Simulation summary

## GaAlGeSiAs2 (Pmn21)
r2SCAN results
theoretical direct band gap: 1.26 eV